* the reaction N2H4* → 2 NH2* on Ru(0001) precovered with 1.9 (MeCp) per nm², 1.59 nm² cell: RPBE//rev-vdW-DF2 (remark: the clean surface's cell may differ in width) ΔE_a,app (covered − clean), with gas-phase reference states 0.58 eV
* the reaction HCOOH* → COOH* + H* on Mo(110) precovered with 1.7 C6H6 per nm², 1.75 nm² cell: optB88-vdW//rev-vdW-DF2 (remark: the same calculation in rev-vdW-DF2 missed its lab check on clean surfaces' barriers; the barrier may be too high, as the path starts above the reactants' lowest state; the clean surface's cell may differ in width) ΔE_a,app (covered − clean), with gas-phase reference states -0.08 eV
* dissociation of Ir(acac)(CO)2* into Ir(CO)2* and acac* on Ir(111) holding 15.5 Zn adatoms per nm², 1.61 nm² cell, acac: acetylacetonate: r2SCAN+rVV10//rev-vdW-DF2 (remark: the same calculation in rev-vdW-DF2 missed its lab check on clean surfaces' barriers; DFT didn't follow the whole path; it binds differently on the clean surface) ΔE_a,app (covered − clean), with gas-phase reference states 1.78 eV